First-principles data

At the r2SCAN+rVV10 level, Ta2NiS4 in P-3m1, No. 164 shows a largest local moment of 0.88 μ_B, a saturation magnetic polarisation J_s of 0.00 T, a spin polarization ratio at the Fermi energy (absolute value) of 0.00 % and an energy advantage of parallel spin alignment over the best alternative arrangement of -8 meV per magnetic atom. At the r2SCAN level, ScTaC in P-3m1, No. 164 shows a largest local moment of 0.09 μ_B, a saturation magnetic polarisation J_s of 0.00 T, a spin polarization ratio at the Fermi energy (absolute value) of 0.00 % and an energy advantage of parallel spin alignment over the best alternative arrangement of -22 meV per magnetic atom.